YSc6GaN8 (space group Pmm2) by MACE-MPA-0 (machine-learned potential) -> lowest optical-branch frequency at the BZ center (negative for an imaginary mode) -119.2 cm^-1
ZrNbN2 (space group I41/amd, #141) by PET-MAD-S 1.6 (machine-learned potential) -> volume 11.5 A^3/atom
BiSb3Se6, 2D sheet by DFT-PBE -> VBM depth below vacuum 5.58 eV
HfSnGe2O8 (space group I-4, #82) by AM05 -> calculated smallest valence-to-conduction band gap at the same k-point 1.942 eV
Ge5Sn7 (space group Cm, #8) by DFT-PBEsol -> volume 29.6 A^3/atom
Zn6S5Se (space group P3m1, #156), ε_biax = +1.5% in the (0001) plane by DFT-PBE -> effective mass of electrons 0.16 m0
MgMnOS (space group Cm, #8) by DFT-PBE -> a 6.075 angstrom, lattice parameter b 3.247 angstrom, lattice constant c 6.210 angstrom, ρ 3.777 g/cc, nearest-neighbor distance averaged over all atoms 2.221 angstrom, conventional unit cell angle β 114.0 deg
HfGeSi4N8 (space group I-4, #82), +1.5% uniaxial deformation along [001] by DFT-PBEsol -> a 6.705 angstrom, lattice constant c 6.698 angstrom, ρ 5.245 g/cc, nearest-neighbor distance averaged over all atoms 1.769 angstrom, shortest Hf nearest-neighbour distance 1.997 angstrom, maximum first-shell bond length around hafnium 1.997 angstrom
MgCdZn2O4 (space group R3m, #160) by vdW-DF-C09 -> calculated smallest valence-to-conduction band gap at the same k-point 0.481 eV
2H-AlN, +2% uniaxial deformation along [0001] by PET-OMat-S (machine-learned potential) -> lowest optical-branch frequency at the BZ center (negative for an imaginary mode) 233.7 cm^-1
HgZnSSe (space group R3m), -1.5% biaxial strain in the (0001) plane by DFT (LDA) -> strain energy per atom 3.761 meV atom⁻¹, ⟨σ_∥⟩ (tension positive) -1.741 GPa
ordered WS1.5Se0.5 (space group P3m1, #156) by HSE06@PBE -> calculated bandgap energy 1.27 eV